DFT results

rhombohedral BiAlO₃, (0001) in-plane biaxial strain of -0.75% by LDA -> average electron effective mass 0.36 m_e
hcp Ag (P63/mmc), +1% uniaxial strain along [0001] by SCC-DFTB (tight binding) -> density of states within about 0.2 eV of the Fermi energy 0.352 states/eV per atom, average electron speed at the Fermi level 10.86 10⁵ m/s, strain energy per atom 0.692 meV atom⁻¹, uniaxial stress (+ tensile, − compressive) 0.848 GPa
Al₂Pb (Fm3̄m) by r²SCAN+D3(BJ) -> average electron speed at the Fermi level 9.269 10⁵ m/s
Cd₃MgSe₄ (P4̄3m) by optB86b-vdW -> atomic volume 28 Å^3/atom
AgIn (P3m1), (0001) in-plane biaxial strain of +0.8% by r2SCAN -> ε⊥ (normal to the (0001) plane) -0.759 %
MnAl (Pm-3m), +1.5% shear strain between [110] and [001] by PBE -> magnetic moment per atom 0.9 Bohr magnetons per atom
alpha-cristobalite SiO₂ (P4₁2₁2) by PBE -> frequency of the lowest Γ-point optical mode (negative values denote imaginary frequencies) 38.74 cm^-1
LuPb2SbO6 (P4/mmm) by CHGNet 0.3.0 (machine-learned potential) (remark: without LO-TO splitting) -> highest phonon wavenumber at q = 0 (without LO–TO splitting) 734 cm^-1